Simulation summary

formula, symmetry, system, theory, remark, result
InAg2, "Cmcm, No. 63", "(001) slab, 9.6 Å film", HSE06, doubtful: it includes the strain energy of another functional's geometry, specific surface energy 0.60 J/m^2
Cu2GeS3, Imm2, "Mn substituting for Ge, 1 in 5", HISS, -, total spin moment per cell 3.637 Bohr magnetons; maximum spin magnetic moment on a single atom 4.237 Bohr magnetons